Calculated properties

1. clean Cu(100), ordered monolayer of the thiol C12H26S (R-SH → RS* + ½ H2, R = dodecyl), 4.51 × 10¹⁴ molecules/cm², 2 per cell: optB88-vdW on rev-vdW-DF2 geometries (remark: not checked against measurements; noisy by about 0.05 eV) work function of the uncoated surface 4.85 eV
2. bare Au(111), ordered monolayer of the carboxylic acid C19H38O2 (R-COOH → RCOO* + ½ H2, R = octadecyl), 3.92 molecules per nm², 2 per cell: optB88-vdW on rev-vdW-DF2 geometries (remark: not checked against measurements; noisy by about 0.05 eV; without the herringbone reconstruction) work function of the uncoated surface 5.51 eV